First-principles data

Ti2N (#136), Co_N center | DFT (r2SCAN) (remark: not checked against measurements) | heat of solution of cobalt (references: bulk Co, N2): 6.31 eV
Rh (#225), vacancy-trapped hydrogen, H next to 3 Rh, including the vacancy's formation, H taken from H2 gas | RPBE on rescaled r²SCAN geometries (remark: not checked against measurements) | E_sol (no ZPE): 1.66 eV | E_sol incl. r2SCAN ZPE: 1.70 eV